Computed values

When an O atom (bonded to 2 Ga and 1 Zn at 1.83 to 1.96 Å) in amorphous 3:2:1 indium-gallium-zinc oxide (undefected host, quenched structure no. 5) is calculated with r2SCAN with semicore states (remark: such values missed their lab check; a learned potential made the glass), the quadrupole coupling C_Q of ¹⁷O is 4.10 MHz.
We ran LAK on r2SCAN geometries on an O atom (bonded to 4 Zn at 1.89 to 2.18 Å) in non-crystalline Ga-Zn oxide of metal composition Ga:Zn = 1:5 (undefected host, quenched structure no. 4) (remark: such values missed their lab check; a learned potential made the glass) and found that its quadrupole coupling C_Q of ¹⁷O is 2.25 MHz.
We ran LAK on r2SCAN geometries on an O atom (bonded to 2 Ga and 2 Zn at 1.84 to 2.47 Å) in non-crystalline Ga-Zn oxide of metal composition Ga:Zn = 2:1 (undefected host, quenched structure no. 5) (remark: such values missed their lab check; a learned potential made the glass) and found that its quadrupole coupling C_Q of ¹⁷O is 2.97 MHz.
We ran HSE06 on r2SCAN geometries on an O atom (bonded to 2 Ga and 2 Zn; 2.71 Å from the defect) at interstitial H (charge -1; as H on metal; nearest metals Zn at 1.6 Å, Ga at 1.7 Å, Zn at 3.0 Å, Ga at 3.2 Å and In at 3.3 Å) in amorphous InGaZnO₄ generated with a cooling rate of 3 K/ps (remark: such values missed their lab check; a learned potential made the glass; usually not the lowest form at this charge; the sign means little, as η is near 1) and found that its quadrupole coupling C_Q of ¹⁷O is 2.44 MHz.
We ran LAK on r2SCAN geometries on an O atom (bonded to 1 In and 2 Ga at 1.86 to 2.06 Å) in non-crystalline In-Ga oxide of metal composition In:Ga = 1:5 (undefected host, quenched structure no. 3) (remark: such values missed their lab check; a learned potential made the glass) and found that its quadrupole coupling C_Q of ¹⁷O is 4.33 MHz.
When an O atom (bonded to 3 Ga; 3.80 Å from the defect) at an O vacancy holding one H (charge +1; as H on metal; the missing O was bonded to 2 Ga and 1 Zn; nearest metals Ga at 2.1 Å, Zn at 2.3 Å, Ga at 2.4 Å, Ga at 3.0 Å and Zn at 3.2 Å) in amorphous Ga-Zn oxide (Ga:Zn = 1:2) is calculated with DFT (r2SCAN) (remark: such values missed their lab check; a learned potential made the glass; includes a lasting rearrangement of the glass), the quadrupole coupling C_Q of ¹⁷O is 4.48 MHz and the field-gradient asymmetry η is 0.33.
When an O atom (bonded to 3 Ga; 2.81 Å from the defect) at an O vacancy holding one H (charge +1; as H on metal; the missing O was bonded to 3 Ga; nearest metals Ga at 1.9 Å, Ga at 2.2 Å, Ga at 2.6 Å, Ga at 2.7 Å and Ga at 2.9 Å) in amorphous Ga2O3 is calculated with HSE06 on r2SCAN geometries (remark: such values missed their lab check; a learned potential made the glass), the quadrupole coupling C_Q of ¹⁷O is 3.63 MHz.
We ran LAK on r2SCAN geometries on an O atom (bonded to 2 In and 1 Ga at 1.85 to 2.24 Å) in non-crystalline In-Ga oxide of metal composition In:Ga = 3:1 (undefected host, quenched structure no. 5) (remark: such values missed their lab check; a learned potential made the glass) and found that its quadrupole coupling C_Q of ¹⁷O is 4.62 MHz.